First-principles data

rhombohedral O<sub>6</sub>PbSc<sub>2</sub>Sn (R-3)
functional: SevenNet-l3i5 (machine-learned potential)
lowest optical phonon at the zone centre (negative if imaginary): 48.30 cm⁻¹

wurtzite AlP (P63mc), at 1.5 GPa
functional: PBE+D3
lowest optical phonon at the zone centre (negative if imaginary): 98.60 cm⁻¹
mean electronic relative permittivity: 8.146
measured: AlP (zincblende, F-43m) at ambient pressure: electronic permittivity 7.6 (300 K)